formula & system & theory & remark & core-level O 1s binding-energy shift (relative to its element's mean in the defect-free film) [eV] \\
\hline
non-crystalline In-Zn oxide of metal composition In:Zn = 2:1 & O atom (of a hydroxyl; neighbours In at 2.14 Å (which has 6 O), In at 2.17 Å (6 O); H at 0.976 Å; 0.98 Å from the defect) at interstitial H (charge -1; as a hydroxyl; nearest metals In at 2.5 Å, In at 2.8 Å, In at 2.8 Å, In at 3.1 Å and In at 3.4 Å) & HSE06 ΔSCF on r2SCAN geometries & a learned potential made the glass; metals trap two of the electrons, and in HSE06 such forms are almost never as stable as charge +1; includes a lasting rearrangement of the glass; without the cell's charged background, about 0.2 eV higher per unit of positive charge & 0.70 \\